Crystal; System; Functional; Remark; Result
substitutional I at the Ti site 5.1 Å below the Si/Ti-terminated Ti5Si3(0001) surface; relaxed I position: off-site; BEEF-vdW on rescaled rev-vdW-DF2 geometries; "the same calculation in rev-vdW-DF2 missed its lab check on pure metals; a whole plane shifted sideways, so it may depend on the slab's size"; I-for-Ti substitutional energy with μ(I) = E(HI, gas) − ½E(H2, gas) and μ(Ti) = E(solid Ti) per atom 3.84 eV
O in place of one Si atom 0.4 Å below the Si-terminated NbSi2(10-12) surface; O relaxes off the site; r²SCAN+rVV10 on rescaled rev-vdW-DF2 geometries; the same calculation in rev-vdW-DF2 missed its lab check on pure metals; "substitution energy of O for Si (O referenced to gas-phase H2O minus H2, Si to solid Si) -0.58 eV; ΔE_seg (this site minus the equivalent site at 4.1 Å depth) -3.24 eV"
F in place of one Si atom in the top plane of the Si-terminated ZrSi2(021) surface; axes c < a < b, F relaxes off the site; rev-vdW-DF2; this method missed its lab check on pure metals; "F-for-Si substitutional energy with μ(F) = E(HF, gas) − ½E(H2, gas) and μ(Si) = E(solid Si) per atom -1.61 eV; ΔE_seg (this site minus the equivalent site at 5.6 Å depth) -2.80 eV"
substitutional Br impurity at a lattice site 2.5 Å beneath the (111) surface of Mo; -; BEEF-vdW on rescaled rev-vdW-DF2 geometries; the same calculation in rev-vdW-DF2 missed its lab check on pure metals; "Br-for-Mo substitutional energy with μ(Br) = E(HBr, gas) − ½E(H2, gas) and μ(Mo) = E(solid Mo) per atom 4.43 eV; ΔE_seg (this site minus the equivalent site at 5.2 Å depth) 0.26 eV"
one C atom filling a single Ni vacancy 0.3 Å beneath the Ni/Si-terminated (111) facet of NiSi; shortest axis b, longest axis c, carbon relaxes out of the lattice site; r²SCAN+rVV10 on rescaled rev-vdW-DF2 geometries; the same calculation in rev-vdW-DF2 missed its lab check on pure metals; "substitutional formation energy (C from CH4(g) − 2 H2(g), Ni to ferromagnetic solid Ni) 3.44 eV; ΔE_seg (this site minus the equivalent site at 4.0 Å depth) -0.77 eV"
one Ge atom filling a single Al vacancy 2.1 Å beneath the Al/Co-terminated (110) facet of CoAl; -; r²SCAN+rVV10 on rescaled rev-vdW-DF2 geometries; "the same calculation in rev-vdW-DF2 missed its lab check on pure metals; the slab may have a lower magnetic state"; "Ge_Al defect formation energy with chemical potentials from solid Ge and solid Al 0.66 eV; ΔE_seg (this site minus the equivalent site at 4.1 Å depth) -0.27 eV"
chlorine incorporated at one Al lattice site 5.8 Å beneath the RuAl(100) surface (Al-terminated); -; RPBE on rescaled rev-vdW-DF2 geometries; the same calculation in rev-vdW-DF2 missed its lab check on pure metals; Cl-for-Al substitutional energy with μ(Cl) = E(HCl, gas) − ½E(H2, gas) and μ(Al) = E(solid Al) per atom 5.43 eV
Si-terminated tetragonal MoSi2(112) with one Mo atom 1.1 Å below the surface replaced by H; H sits at the side of the vacancy, whose formation is included; RPBE on rescaled rev-vdW-DF2 geometries; "the same calculation in rev-vdW-DF2 missed its lab check on pure metals; metastable, as the impurity lies lower away from the site"; "substitution energy (H taken from gaseous ½ H2, Mo returned to solid Mo) 3.15 eV; ΔE_seg (this site minus the equivalent site at 5.0 Å depth) -0.80 eV"
substitutional Zn impurity at a lattice site 1.8 Å beneath the (100) surface of Ir; -; RPBE on rescaled rev-vdW-DF2 geometries; "the same calculation in rev-vdW-DF2 missed its lab check on pure metals; the real surface reconstructs, unlike this one"; "Zn_Ir defect formation energy with chemical potentials from solid Zn and solid Ir 0.04 eV; ΔE_seg (this site minus the equivalent site at 3.8 Å depth) 0.02 eV"
W_Ni defect 3.8 Å beneath the Si-terminated (111) surface of NiSi2; -; r²SCAN+rVV10 on rescaled rev-vdW-DF2 geometries; the same calculation in rev-vdW-DF2 missed its lab check on pure metals; substitution energy of W for Ni relative to solid W and ferromagnetic bulk Ni 2.74 eV
Mo in place of one Al atom in the top plane of the Al/Sc-terminated Al3Sc(111) surface; -; BEEF-vdW on rescaled rev-vdW-DF2 geometries; the same calculation in rev-vdW-DF2 missed its lab check on pure metals; "Mo_Al defect formation energy with chemical potentials from solid Mo and solid Al 1.59 eV; ΔE_seg (this site minus the equivalent site at 4.9 Å depth) 0.59 eV"
substitutional Si impurity at a lattice site 1.2 Å beneath the (110) surface of Rh; -; rev-vdW-DF2; this method missed its lab check on pure metals; "Si_Rh defect formation energy with chemical potentials from solid Si and solid Rh -1.72 eV; ΔE_seg (this site minus the equivalent site at 5.2 Å depth) -0.40 eV"
antimony incorporated at one Al lattice site 5.3 Å beneath the Al3Ta(110) surface (Al-terminated); -; rev-vdW-DF2; this method missed its lab check on pure metals; substitution energy E_sub with SbH3 gas minus 3/2 H2 as the Sb reservoir and solid Al as the Al reservoir -0.04 eV
Cu(110) with one top-layer Cu atom replaced by Zn; -; r²SCAN+rVV10 on rescaled rev-vdW-DF2 geometries; the same calculation in rev-vdW-DF2 missed its lab check on pure metals; "Zn_Cu defect formation energy with chemical potentials from solid Zn and solid Cu -0.59 eV; ΔE_seg (this site minus the equivalent site at 3.7 Å depth) -0.34 eV"
Cu_Si in CoSi(100) (Co/Si-terminated, site depth 3.0 Å); -; rev-vdW-DF2; "this method missed its lab check on pure metals; the clean slab may be magnetic"; Cu_Si defect formation energy with chemical potentials from solid Cu and solid Si 1.66 eV
Si in place of one Ru atom 4.6 Å below the Ru(10-10) surface; -; RPBE on rescaled rev-vdW-DF2 geometries; the same calculation in rev-vdW-DF2 missed its lab check on pure metals; Si_Ru defect formation energy with chemical potentials from solid Si and solid Ru -0.36 eV
W in place of one Pd atom in the top plane of the Pd(100) surface; -; rev-vdW-DF2; this method missed its lab check on pure metals; "W_Pd defect formation energy with chemical potentials from solid W and solid Pd -0.37 eV; ΔE_seg (this site minus the equivalent site at 3.9 Å depth) 1.13 eV"
arsenic incorporated at one Si lattice site 1.9 Å beneath the TaSi2(10-12) surface (Si-terminated); -; RPBE on rescaled rev-vdW-DF2 geometries; the same calculation in rev-vdW-DF2 missed its lab check on pure metals; "substitution energy E_sub with AsH3 gas minus 3/2 H2 as the As reservoir and solid Si as the Si reservoir 0.07 eV; ΔE_seg (this site minus the equivalent site at 4.2 Å depth) -0.13 eV"
As in place of one Rh atom 0.2 Å below the Al/Rh-terminated RhAl(110) surface; As relaxes off the site; rev-vdW-DF2; this method missed its lab check on pure metals; "substitution energy E_sub with AsH3 gas minus 3/2 H2 as the As reservoir and solid Rh as the Rh reservoir 0.50 eV; ΔE_seg (this site minus the equivalent site at 4.3 Å depth) -2.51 eV"
arsenic replacing one silicon atom 0.5 Å beneath the C54-phase TiSi2(131) surface terminated by silicon and titanium; cell edges a₀ < b₀ < c₀; r²SCAN+rVV10 on rescaled rev-vdW-DF2 geometries; the same calculation in rev-vdW-DF2 missed its lab check on pure metals; "substitution energy E_sub with AsH3 gas minus 3/2 H2 as the As reservoir and solid Si as the Si reservoir -1.07 eV; ΔE_seg (this site minus the equivalent site at 4.6 Å depth) -0.35 eV"
substitutional N impurity at a lattice site 4.7 Å beneath the (111) surface of Al; relaxed N position: off-site; rev-vdW-DF2; this method missed its lab check on pure metals; substitution energy E_sub with NH3 gas minus 3/2 H2 as the N reservoir and solid Al as the Al reservoir 0.80 eV
P in place of one Si atom 0.6 Å below the Ni-terminated δ-Ni2Si(100) surface; axes b < a < c; BEEF-vdW on rescaled rev-vdW-DF2 geometries; "the same calculation in rev-vdW-DF2 missed its lab check on pure metals; the clean slab may be magnetic"; substitution energy E_sub with PH3 gas minus 3/2 H2 as the P reservoir and solid Si as the Si reservoir -0.62 eV
sulfur incorporated at one Al lattice site 5.4 Å beneath the Al3Ti(110) surface (Al-terminated); -; r²SCAN+rVV10 on rescaled rev-vdW-DF2 geometries; "the same calculation in rev-vdW-DF2 missed its lab check on pure metals; not fully relaxed"; substitution energy of S for Al (S referenced to gas-phase H2S minus H2, Al to solid Al) 0.31 eV
F in place of one Si atom in the top plane of the Co/Si-terminated CoSi2(110) surface; F relaxes off the site; r²SCAN+rVV10 on rescaled rev-vdW-DF2 geometries; the same calculation in rev-vdW-DF2 missed its lab check on pure metals; "F-for-Si substitutional energy with μ(F) = E(HF, gas) − ½E(H2, gas) and μ(Si) = E(solid Si) per atom 0.24 eV; ΔE_seg (this site minus the equivalent site at 3.8 Å depth) -2.89 eV"